Crystal & System & Theory & Remark & Quadrupole coupling C_Q of ⁷¹Ga [MHz] \\
\hline
amorphous In-Ga oxide (In:Ga = 1:1) & Ga atom (bonded to 4 O at 1.80 to 1.89 Å) (the higher in coupling of 2 such), defect-free, quenched sample 4 & HSE06 on r2SCAN geometries & such values missed their lab check; a learned potential made the glass & -14.6 \\